{"formula": "TaSbO4F2", "sg": "I-42m", "xc": "GGA-PBE", "remark": "doubtful: it includes the strain energy of another functional's geometry", "enthalpy of mixing ΔH_mix from the P42/mmc end members TaO2F and SbO2F [meV/atom]": -50.59}
{"formula": "TaSb3O8F4", "sg": "Fmmm", "xc": "SevenNet-0 (machine-learned potential)", "remark": "doubtful: the cell and its end members may not have kept one structure", "enthalpy of mixing ΔH_mix from the P42/mmc end members TaO2F and SbO2F [meV/atom]": -22.33}